Computed values

| Formula | System | Functional | Remark | Quadrupole coupling C_Q of ¹⁷O [MHz] |
|---|---|---|---|---|
| amorphous InGaZnO4 cooled from the melt at 3 K/ps | O atom (bonded to 1 In, 1 Ga and 1 Zn; 2.73 Å from the defect) at an O vacancy (charge +2; the missing O was bonded to 1 In, 1 Ga and 2 Zn; nearest metals Zn at 1.8 Å, Zn at 1.8 Å, Ga at 2.7 Å, In at 3.0 Å and Zn at 3.0 Å) | LAK on r2SCAN geometries | such values missed their lab check; a learned potential made the glass; includes a lasting rearrangement of the glass; the sign means little, as η is near 1 | -4.53 |